DFT results

Task: estimate the rev-vdW-DF2 result for Si2Cl6/Si-terminated NbSi2(10-12) with an I precoverage of 5.2 nm⁻² (slab cell with a surface area of 1.53 nm²).
Answer: d_max(Cl-Si) within the adsorbate 2.06 Å and silicon–silicon bond length in the adsorbate 2.35 Å

Q: What does rev-vdW-DF2 give for SiCl4 adsorbed on Si-terminated TaSi2(10-12) precovered with 6.5 Br per nm² (1.53 nm² cell)?
A: The d_max(Cl-Si) within the adsorbate is 2.04 Å.

Task: estimate the rev-vdW-DF2 result for Si2Cl6 adsorbed on Si-terminated CoSi2(111) precovered with 3.6 CO per nm² (1.12 nm² cell).
Answer: d_max(Cl-Si) within the adsorbate 2.06 Å and silicon–silicon bond length in the adsorbate 2.34 Å